{"compound": "(110)-oriented tetragonal Ti3PdNi2 surface", "space_group": "P4/mmm, no. 123", "system": "7.9 Å film", "method": "r2SCAN", "surface formation energy [J/m²]": 1.74}
{"compound": "GeSi3C3Sn", "space_group": "Amm2", "system": "(010) surface, 17.2 Å film", "method": "LDA", "remark": "doubtful: it includes the strain energy of another functional's geometry", "surface formation energy [J/m²]": 1.52}
{"compound": "(101)-oriented tetragonal Nb2Pt surface", "space_group": "I4/mcm, no. 140", "system": "8.0 Å film", "method": "HISS", "remark": "doubtful: it includes the strain energy of another functional's geometry", "surface formation energy [J/m²]": 2.72}
{"compound": "(110)-oriented tetragonal V3W3N4 surface", "space_group": "P4mm, no. 99", "system": "8.2 Å film", "method": "rev-vdW-DF2", "remark": "doubtful: it includes the strain energy of another functional's geometry", "surface formation energy [J/m²]": 1.99}
{"compound": "(11-20)-oriented rhombohedral Ag4Cu3Al surface", "space_group": "R3m, no. 160", "system": "4.2 Å film", "method": "HSE06", "remark": "doubtful: it includes the strain energy of another functional's geometry", "surface formation energy [J/m²]": 1.07}
{"compound": "(100)-oriented tetragonal YNbSi surface", "space_group": "I4/mmm, no. 139", "system": "7.9 Å film", "method": "PBEsol", "surface formation energy [J/m²]": 1.94}
{"compound": "Sr5Mg4Zn", "space_group": "P4/mmm", "system": "(101) surface, 8.0 Å film", "method": "BEEF-vdW", "remark": "doubtful: it includes the strain energy of another functional's geometry", "surface formation energy [J/m²]": 0.57}
{"compound": "(11-20)-oriented rhombohedral HgGa4As4S surface", "space_group": "R3m, no. 160", "system": "8.0 Å film", "method": "PBEsol", "surface formation energy [J/m²]": 0.56}
{"compound": "Hf5RuRh4", "space_group": "P4/mmm", "system": "(110) surface, 9.3 Å film", "method": "PBEsol", "surface formation energy [J/m²]": 1.82}
{"compound": "(101)-oriented tetragonal V2MoRu3 surface", "space_group": "P4/mmm, no. 123", "system": "11.1 Å film", "method": "MACE-MPA-0 (machine-learned potential)", "surface formation energy [J/m²]": 2.52}
{"compound": "tetragonal Pt (platinum)", "space_group": "I4/mmm, no. 139", "system": "(110) facet, 11.9 Å film", "method": "SevenNet-l3i5 (machine-learned potential)", "surface formation energy [J/m²]": 1.34, "experimental value": "Pt (Fm-3m): mean surface energy = 2.28 J/m² (polycrystal)"}
{"compound": "(010)-oriented orthorhombic TaIr2 surface", "space_group": "Cmmm, no. 65", "system": "6.0 Å film", "method": "MACE-MPA-0 (machine-learned potential)", "surface formation energy [J/m²]": 2.83}
{"compound": "(010)-oriented orthorhombic Y7Pd2S2 surface", "space_group": "Imm2, no. 44", "system": "7.4 Å film", "method": "PET-OMat-S (machine-learned potential)", "surface formation energy [J/m²]": 1.19}
{"compound": "(101)-oriented tetragonal Fe2Ni3Cu surface", "space_group": "P4/mmm, no. 123", "system": "12.1 Å film", "method": "PET-OMat-S (machine-learned potential)", "surface formation energy [J/m²]": 2.29}
{"compound": "Mg4In3Ga", "space_group": "P4/mmm", "system": "(110) surface, 6.8 Å film", "method": "HSE12", "remark": "doubtful: it includes the strain energy of another functional's geometry", "surface formation energy [J/m²]": 0.67}
{"compound": "(100)-oriented monoclinic Sr2In3Bi2 surface", "space_group": "C2/m, no. 12", "system": "16.8 Å film", "method": "LDA", "remark": "doubtful: it includes the strain energy of another functional's geometry", "surface formation energy [J/m²]": 0.55}
{"compound": "(100)-oriented orthorhombic SrNiGe2 surface", "space_group": "Cmmm, no. 65", "system": "8.3 Å film", "method": "WC", "remark": "doubtful: it includes the strain energy of another functional's geometry", "surface formation energy [J/m²]": 1.03}
{"compound": "(110)-oriented orthorhombic SrScCuSeTe2 surface", "space_group": "Cmcm, no. 63", "system": "11.9 Å film", "method": "HSE06", "surface formation energy [J/m²]": 0.47}
{"compound": "Pt5Al", "space_group": "P4/mmm", "system": "(110) surface, 3.9 Å film", "method": "MEAM (force field)", "surface formation energy [J/m²]": 2.07}
{"compound": "(001)-oriented tetragonal BaIr4Ge6 surface", "space_group": "I-42m, no. 121", "system": "9.0 Å film", "method": "r2SCAN-L", "remark": "doubtful: it includes the strain energy of another functional's geometry", "surface formation energy [J/m²]": 0.87}
{"compound": "(010)-oriented monoclinic CuNi3Sn2Sb surface", "space_group": "Cm, no. 8", "system": "8.0 Å film", "method": "PBEsol", "surface formation energy [J/m²]": 1.40}
{"compound": "ScAg2Zn", "space_group": "Cmcm", "system": "(110) surface, 10.2 Å film", "method": "WC", "remark": "doubtful: it includes the strain energy of another functional's geometry", "surface formation energy [J/m²]": 1.12}
{"compound": "(11-20)-oriented rhombohedral Ta3W3Mo surface", "space_group": "R3m, no. 160", "system": "9.0 Å film", "method": "r2SCAN", "surface formation energy [J/m²]": 3.04}
{"compound": "(110)-oriented cubic Sr2Ir surface", "space_group": "Fm-3m, no. 225", "system": "7.6 Å film", "method": "rev-vdW-DF2", "remark": "doubtful: it includes the strain energy of another functional's geometry", "surface formation energy [J/m²]": 0.77}